TiSe5 (Cmcm) was studied in vdW-DF3-opt2, where its interlayer sliding barrier equals 3.63 meV Å⁻² and its sliding energy barrier (higher value if there are two interlayer gaps) equals 3.63 meV Å⁻².
BiGeTe3 (R-3) was studied in r²SCAN+D4, where its interlayer sliding barrier equals 1.65 meV Å⁻² and its sliding energy barrier (higher value if there are two interlayer gaps) equals 1.65 meV Å⁻².